- Sc4TiTe3 (Pm-3m): MACE-MPA-0 (machine-learned potential) formation energy per atom -0.52 eV per atom
- RhNiCu2Al4 (Imma): HSE06 (remark: doubtful: it includes the strain energy of another functional's geometry) formation energy per atom -0.64 eV per atom
- Y₂TiCu₆ (P6/mmm): LDA (remark: doubtful: it includes the strain energy of another functional's geometry) formation energy per atom -0.07 eV per atom
- SrAu3Sn (P4/nmm): r²SCAN formation energy per atom -0.53 eV per atom
- Cu₃AuZn (C2/c): r²SCAN formation energy per atom -0.08 eV per atom
- Cd₄Zn₂Se₅Te (P3m1): HSE06 (remark: doubtful: it includes the strain energy of another functional's geometry) formation energy per atom -0.72 eV per atom
- La₃Pd₄Ag₄ (Immm): optB88-vdW (remark: doubtful: it includes the strain energy of another functional's geometry) formation energy per atom -0.55 eV per atom
- AlPt₂Cu₅ (C2/m): PET-OMat-S (machine-learned potential) formation energy per atom -0.31 eV per atom